Simulation summary

[PET-OMAD-S (machine-learned potential)] Cl1 Cs1 I2 Pb1 (P4/mmm) (remark: doubtful: the cell and its end members may not have kept one structure): energy of mixing from CsPbCl3 and CsPbI3 in the Pm-3m structure = 4.528 meV/atom